Calculated properties

PBE+D3(BJ) gives a sheet of WS2 (P63/mmc) (3 layers) a mean distance to the nearest neighbour of 2.409 Å, a height between the outermost atoms of 15.32 Å and a mean spacing of the layers of 6.085 Å. DFT (PBEsol) predicts that the (11-20) LiScS2 surface (No. 187) (8.7 Å thick) has a mean distance to the nearest neighbour of 2.454 Å, a distance between the film's outermost nuclei of 7.433 Å and a shortest distance between two atoms of 2.371 Å. DFT (PBEsol) predicts that the (001) RuNiSi2 surface (No. 4) (4.6 Å thick) has a mean distance to the nearest neighbour of 2.353 Å, a distance between the film's outermost nuclei of 2.954 Å and a shortest distance between two atoms of 2.315 Å. DFT (PBE) predicts that the (110) ordered Si1.5Ge0.5C surface (No. 20) (4.6 Å thick) has a mean distance to the nearest neighbour of 1.921 Å, a distance between the film's outermost nuclei of 3.713 Å and a shortest distance between two atoms of 1.826 Å. DFT (PBEsol) gives the (100) surface plane of HfO2 (hafnium oxide) (No. 29) (7.8 Å thick) a mean distance to the nearest neighbour of 1.986 Å, a distance between the film's outermost nuclei of 7.284 Å and a shortest distance between two atoms of 1.955 Å. DFT (PBE) predicts that the (100) ordered Ta0.5Nb0.5N surface (No. 38) (4.4 Å thick) has a mean distance to the nearest neighbour of 2.107 Å, a distance between the film's outermost nuclei of 2.816 Å and a shortest distance between two atoms of 2.046 Å. DFT (PBEsol) predicts that the (100) FeCoNi surface (No. 107) (3.7 Å thick) has a mean distance to the nearest neighbour of 2.320 Å, a distance between the film's outermost nuclei of 2.356 Å and a shortest distance between two atoms of 2.198 Å. DFT (PBE) gives the (11-20) surface of MgHg2S2Se (P3m1) (8.5 Å film) a mean distance to the nearest neighbour of 2.491 Å, a distance between the film's outermost nuclei of 6.829 Å and a shortest distance between two atoms of 2.410 Å. DFT (PBEsol) gives the (100) ordered Hf0.5Ti0.5B surface (No. 31) (6.2 Å thick) a mean distance to the nearest neighbour of 2.045 Å, a distance between the film's outermost nuclei of 4.894 Å and a shortest distance between two atoms of 1.733 Å. DFT (PBEsol) gives the (11-20) PbSnSSe surface (No. 160) (4.2 Å thick) a mean distance to the nearest neighbour of 2.667 Å, a distance between the film's outermost nuclei of 2.096 Å and a shortest distance between two atoms of 2.606 Å. DFT (PBE) predicts that the (11-20) β-tellurium trioxide surface (12.6 Å thick) has a mean distance to the nearest neighbour of 1.922 Å, a distance between the film's outermost nuclei of 13.04 Å and a shortest distance between two atoms of 1.798 Å. r2SCAN meta-GGA gives the (100) CdHgZnTe3 surface (No. 44) (6.7 Å thick) a mean distance to the nearest neighbour of 2.713 Å, a distance between the film's outermost nuclei of 5.062 Å and a shortest distance between two atoms of 2.607 Å. DFT (PBEsol) predicts that the (110) surface of galena (PbS) (Fm-3m) (14.6 Å film) has a mean distance to the nearest neighbour of 2.837 Å, a distance between the film's outermost nuclei of 12.33 Å and a shortest distance between two atoms of 2.775 Å. DFT (PBEsol) gives the (10-10) Zr2NbC2N surface (No. 164) (8.4 Å thick) a mean distance to the nearest neighbour of 2.139 Å, a distance between the film's outermost nuclei of 7.091 Å and a shortest distance between two atoms of 2.051 Å. DFT (PBEsol) gives a 2D form of Pt4S4TeSe3 a mean distance to the nearest neighbour of 2.444 Å, a height between the outermost atoms of 2.773 Å, a lattice constant a of 7.290 Å, a mean distance from Se to its 3 nearest neighbours of 2.471 Å and a mean distance from Te to its 3 nearest neighbours of 2.611 Å. DFT (PBE) predicts that the (11-20) Li4AgCuSb2 surface (No. 160) (6.9 Å thick) has a mean distance to the nearest neighbour of 2.642 Å, a distance between the film's outermost nuclei of 5.132 Å and a shortest distance between two atoms of 2.484 Å. DFT (PBEsol) gives the (0001) corundum-type indium oxide surface (No. 167) (14.5 Å thick) a mean distance to the nearest neighbour of 2.094 Å, a distance between the film's outermost nuclei of 12.31 Å and a shortest distance between two atoms of 1.990 Å. DFT (PBE) gives the (001) Fe3Ni4 surface (No. 12) (5.8 Å thick) a mean distance to the nearest neighbour of 2.424 Å, a distance between the film's outermost nuclei of 4.728 Å and a shortest distance between two atoms of 2.413 Å. DFT (PBEsol) gives the (11-20) In3P2Sb surface (No. 156) (8.6 Å thick) a mean distance to the nearest neighbour of 2.575 Å, a distance between the film's outermost nuclei of 7.706 Å and a shortest distance between two atoms of 2.514 Å. DFT (PBE) gives a (110)-oriented film of MnO (manganese(II) oxide) (thickness ≈ 9 Å, Fe substituted for the outermost Mn) a mean distance to the nearest neighbour of 2.088 Å, a height between the outermost atoms of 7.353 Å and a distance from a replaced site to the nearest atom of the rest of the film of 2.070 Å. DFT (PBE) predicts that the (11-20) surface of In2GaAlP4 (P3m1) (10.1 Å film) has a mean distance to the nearest neighbour of 2.427 Å, a distance between the film's outermost nuclei of 8.887 Å and a shortest distance between two atoms of 2.301 Å. DFT (PBEsol) gives the (001) rock-salt gadolinium nitride surface (9.8 Å thick) a mean distance to the nearest neighbour of 2.338 Å, a distance between the film's outermost nuclei of 7.278 Å and a shortest distance between two atoms of 2.326 Å. DFT (PBEsol) gives the (100) surface of SnGeO4 (P-421m) (4.6 Å film) a mean distance to the nearest neighbour of 1.810 Å, a distance between the film's outermost nuclei of 4.501 Å and a shortest distance between two atoms of 1.740 Å. DFT (PBE) gives the (110) PtAu surface (No. 123) (12.1 Å thick) a mean distance to the nearest neighbour of 2.821 Å, a distance between the film's outermost nuclei of 10.24 Å and a shortest distance between two atoms of 2.761 Å.